Calculated properties

When YNi2GeSi (I4mm) is calculated with r2SCAN, the DOS(EF) is 0.61 per eV per atom. When Zr4Rh5Ir (C2/m) is calculated with r2SCAN, the R(450 nm) is 49 %, the R(550 nm) is 51 %, the R(633 nm) is 55 % and the R(650 nm) is 55 %.